Computed values

We ran r2SCAN on Hg₂SnSe₂Te (Imm2, orthorhombic) and found that its electronic density of states near the Fermi level (within about 0.2 eV) is 0.279 states/eV per atom.
When MgLa₂Ni₂ (P4/mbm, tetragonal) (+1% equibiaxial strain in (001)) is calculated with PBEsol (remark: doubtful), the electronic density of states near the Fermi level (within about 0.2 eV) is 0.796 states/eV per atom and the elastic strain energy is 1.309 meV/atom.
We ran PBEsol on EuTe (Fm3̄m, cubic) (+2% uniaxial strain parallel to [111]) (remark: doubtful) and found that its electronic density of states near the Fermi level (within about 0.2 eV) is 0.725 states/eV per atom and its spin polarisation of the electronic states near the Fermi level is 83.51 %.
We ran PBEsol on CaCoNiP₂ (I4̄m2, tetragonal) (in the unit cell of CaCoNiAs₂) and found that its electronic density of states near the Fermi level (within about 0.2 eV) is 0.832 states/eV per atom.
When Co₂Al₅ (C2/m, monoclinic) is calculated with rev-vdW-DF2, the electronic density of states near the Fermi level (within about 0.2 eV) is 0.407 states/eV per atom.
We ran PBE on TiOTe (P3m1, trigonal) and found that its electronic density of states near the Fermi level (within about 0.2 eV) is 0.547 states/eV per atom and its Fermi-surface average of v_F is 1.662 10⁵ m/s.
We ran PBE on CuFeOSe (P3m1, trigonal) (remark: not the ground state) and found that its electronic density of states near the Fermi level (within about 0.2 eV) is 0.651 states/eV per atom, its Fermi-surface average of v_F is 2.185 10⁵ m/s, its spin polarisation of the electronic states near the Fermi level is -51.90 % and its maximum site-projected spin moment is 3.278 μ_B.
We ran PBEsol on NiAs-type MoN and found that its electronic density of states near the Fermi level (within about 0.2 eV) is 0.481 states/eV per atom and its Fermi-surface average of v_F is 6.802 10⁵ m/s.
We ran r2SCAN on AlTiGeN (P-6m2) (at 1.5 GPa) (remark: doubtful) and found that its electronic density of states near the Fermi level (within about 0.2 eV) is 0.294 states/eV per atom.
When NiMo (P6̄m2, hexagonal) is calculated with WC, the electronic density of states near the Fermi level (within about 0.2 eV) is 0.971 states/eV per atom and the Fermi-surface average of v_F is 4.391 10⁵ m/s.
When Fe₂CoNi (Pmmm, orthorhombic) is calculated with LDA, the electronic density of states near the Fermi level (within about 0.2 eV) is 1.377 states/eV per atom, the Fermi-surface average of v_F is 2.387 10⁵ m/s, the spin polarisation of the electronic states near the Fermi level is -2.44 % and the maximum site-projected spin moment is 2.256 μ_B.
We ran r2SCAN on La₂Hg (P6₃/mmc, hexagonal) and found that its electronic density of states near the Fermi level (within about 0.2 eV) is 1.186 states/eV per atom.